DFT results

Crystal & Symmetry & Theory & net magnetization [μB per atom] \\
\hline
KCu$_{2}$VTe$_{4}$ & Ama2, #40 & r2SCAN+rVV10 & 0.00 \\
ZrCl$_{2}$ & P6$_{3}$/mmc, #194 & HSE06+D3 & 0.00 \\
Zr5Fe24 & I-43m & r2SCAN & 1.98 \\
WSe$_{2}$ & R3m, #160 & HSE06+D3 & 0.00 \\
cubic pyrochlore Pb$_{2}$Ta$_{2}$O$_{7}$ & - & r2SCANh & 0.00 \\
BeSi2C2 & P3m1 & r2SCAN & 0.00 \\
cubic CdSe & F$\bar{4}$3m, #216 & r2SCAN+rVV10 & 0.00 \\
Mg$_{3}$Ga$_{2}$P$_{4}$ & Pbam, #55 & r2SCAN & 0.00 \\